Calculated properties

LiAl₅O₂N₄ in P2/m, (100) surface plane by DFT (r2SCAN) => surface formation energy 1.3 J/m^2